## Be2Hf (space group P6/mmm)
GGA-PBEsol results
density of states within about 0.2 eV of the Fermi level: 0.540 states/eV per atom
mean Fermi velocity: 4.879 10⁵ m/s
Drude plasma energy (mean over directions): 5.209 eV
Drude plasma energy (in the basal plane): 4.753 eV
Drude plasma energy (along c): 6.019 eV
resistivity times mean free path, ρλ (mean over directions): 9.157 10⁻¹⁶ Ω m²

## NiCoBaP2 (space group I-4m2)
rev-vdW-DF2+SOC results
density of states within about 0.2 eV of the Fermi level: 0.920 states/eV per atom
largest spin moment on one atom: 0.296 μB
largest orbital moment on one atom, in size: 0.024 μB